Calculated properties

r2SCAN with spin-orbit coupling in second variation run on hexagonal InFeO₃ in P6₃/mmc finished: anisotropy constant K in r2SCAN = 1.22 MJ/m³, anisotropy energy per magnetic atom in r2SCAN = 0.449 meV, orbital moment of the most magnetic atom in r2SCAN = 0.013 μB
r2SCAN with spin-orbit coupling in second variation run on FeCrF6 in R-3 finished: anisotropy constant K in r2SCAN = -0.12 MJ/m³, anisotropy energy per magnetic atom in r2SCAN = -0.036 meV, orbital moment of the most magnetic atom in r2SCAN = 0.012 μB
r2SCAN with spin-orbit coupling in second variation run on Ir2MnSb in I4/mmm finished: anisotropy constant K in r2SCAN = -1.62 MJ/m³, anisotropy energy per magnetic atom in r2SCAN = -0.628 meV, orbital moment of the most magnetic atom in r2SCAN = 0.033 μB
r2SCAN with spin-orbit coupling in second variation run on HfMnSb in P63/mmc finished: anisotropy constant K in r2SCAN = 0.47 MJ/m³, anisotropy energy per magnetic atom in r2SCAN = 0.166 meV, orbital moment of the most magnetic atom in r2SCAN = 0.068 μB
r2SCAN with spin-orbit coupling in second variation run on inverse trirutile Cr2WO6 in P42/mnm finished: anisotropy constant K in r2SCAN = 0.07 MJ/m³, anisotropy energy per magnetic atom in r2SCAN = 0.021 meV, orbital moment of the most magnetic atom in r2SCAN = -0.030 μB
r2SCAN with spin-orbit coupling in second variation run on MoCrCl₄F₂ in P4/m finished: anisotropy constant K in r2SCAN = -0.33 MJ/m³, anisotropy energy per magnetic atom in r2SCAN = -0.183 meV, orbital moment of the most magnetic atom in r2SCAN = -0.024 μB
r2SCAN with spin-orbit coupling in second variation run on OsThCrO₆ in P312 finished: anisotropy constant K in r2SCAN = 5.45 MJ/m³, anisotropy energy per magnetic atom in r2SCAN = 1.953 meV, orbital moment of the most magnetic atom in r2SCAN = -0.032 μB